DFT results

The (112̄0) face of HgCd₄Te₅ (#160) (top layer HgCd₄Te₅, then HgCd₄Te₅) was studied in r²SCAN+rVV10, where its surface energy per unit area equals 0.35 J m⁻².
Within r²SCAN+rVV10, the (100) face of Ba₃GeO (#62) (top layer 2 Ba, then Ge) is found to have a surface energy per unit area of 0.58 J m⁻².
The (110) face of PrNi (#63) (top layer Pr, then Ni) was studied in r2SCAN, where its surface energy per unit area equals 1.18 J m⁻².
Within r2SCAN, the (011̄2) face of HgIn (#166) (top layer HgIn, then HgIn) is found to have a surface energy per unit area of 0.33 J m⁻².
The (110) face of CsCl-type TbZn (top layer TbZn, then TbZn) was studied in r2SCAN, where its surface energy per unit area equals 1.11 J m⁻².
Within r2SCAN, the (101) face of NdRh₂Si₂ (#139) (top layer a half layer of Nd, then Rh) is found to have a surface energy per unit area of 1.94 J m⁻².
The (100) surface of Mg4P6ON12 (I-43m) (ending in half a plane of P over Mg2N4) was studied in r2SCAN, where its surface energy per unit area equals 2.18 J m⁻².
Within r²SCAN+U, the (010) surface of Ba2CoSi2O7 (C2/c) (ending in 2 Ba over 2 O) is found to have a surface energy per unit area of 0.84 J m⁻².
The (101) face of distrontium iridium tetroxide (#139) (top layer a half layer of O, then Sr) was studied in r2SCAN, where its surface energy per unit area equals 1.20 J m⁻².
Within r2SCAN, the (001) face of CeAu₄Si₂ (#65) (top layer a half layer of CeAu₂, then Au₂Si₂) is found to have a surface energy per unit area of 1.27 J m⁻².
Within r2SCAN, the (100) face of CaZnO₂ (#33) (top layer CaO, then Zn) is found to have a surface energy per unit area of 0.91 J m⁻².
Within r2SCAN, the (101̄2) face of TiPtAl (#194) (top layer PtAl, then 2 Ti) is found to have a surface energy per unit area of 1.75 J m⁻².
The (0001) face of PrVGe₃ (#194) (top layer a half layer of V, then PrGe₃) was studied in r2SCAN, where its surface energy per unit area equals 1.28 J m⁻².
The (101̄) face of tin sesquioxide (#12) (top layer O, then SnO) was studied in r²SCAN+rVV10, where its surface energy per unit area equals 0.48 J m⁻².
The (010) face of NaCdVO₄ (#63) (top layer 2 O, then Na) was studied in r2SCAN, where its surface energy per unit area equals 0.65 J m⁻².
The (101̄0) face of LaAgO₂ (#194) (top layer AgO₂, then 2 La) was studied in r2SCAN, where its surface energy per unit area equals 0.62 J m⁻².
The (011̄) face of C₂₆H₂₂Bi₂Br₆S₄ (#2) (top layer H, then H and Br) was studied in r²SCAN+rVV10, where its surface energy per unit area equals 0.11 J m⁻².
The (101) face of Sm₂BiO₂ (#139) (top layer a half layer of Bi, then O) was studied in r2SCAN, where its surface energy per unit area equals 0.83 J m⁻².
The (112̄0) face of InGaVF₆ (#149) (top layer F, then F, F and InGaV) was studied in r²SCAN+U, where its surface energy per unit area equals 0.51 J m⁻².
The (011) face of CaV₃Sb₄ (#69) (top layer Sb, then Sb) was studied in r2SCAN, where its surface energy per unit area equals 0.80 J m⁻².
The (001) face of Mg₂CdZnSe₄ (#121) (top layer a half layer of Mg, then 2 Se) was studied in r²SCAN+rVV10, where its surface energy per unit area equals 0.89 J m⁻².
Within r²SCAN+U, the (110) face of Ti₂VO₆ (#136) (top layer 3 O, then Ti₄V₂O₆) is found to have a surface energy per unit area of 0.72 J m⁻².
The (100) face of CrSnO₄ (#65) (top layer O, then CrSnO₂) was studied in r2SCAN, where its surface energy per unit area equals 1.25 J m⁻².
The (001) surface of diopside (CaMgSi2O6) (C2/c) (ending in half a plane of O over O) was studied in r2SCAN, where its surface energy per unit area equals 1.34 J m⁻².
The (001) face of BaNi₂Ge₂ (#139) (top layer a half layer of Ba, then Ge) was studied in r2SCAN, where its surface energy per unit area equals 0.81 J m⁻².
Within r2SCAN, the (112) face of LaIrIn₄ (#63) (top layer In, then Ir) is found to have a surface energy per unit area of 0.94 J m⁻².
The (100) face of Sr₃BCNCl₂ (#62) (top layer Cl, then Cl) was studied in r2SCAN, where its surface energy per unit area equals 0.38 J m⁻².
The (001) surface of SrMo3O6(PO4)2 (P21/m) (ending in O over O and O) was studied in r²SCAN+U, where its surface energy per unit area equals 0.56 J m⁻².
Within r2SCAN, the (010) face of CaBi₂RhO₆ (#14) (top layer a half layer of O, then O, BiO, CaRh, BiO, O and 2 O) is found to have a surface energy per unit area of 0.86 J m⁻².
Within r²SCAN+rVV10, the (001) face of CsTbSiS₄ (#19) (top layer Cs, then S) is found to have a surface energy per unit area of 0.26 J m⁻².
Within r2SCAN, the (203) face of K₆Pb₂O₅ (#2) (top layer Pb (out of PbO), then a half layer of K₁₂Pb₂O₈, O (out of PbO) and PbO) is found to have a surface energy per unit area of 0.39 J m⁻².
Within r2SCAN, the (10-11) surface of NaBS2 (R-3c) (ending in S over BS) is found to have a surface energy per unit area of 0.18 J m⁻².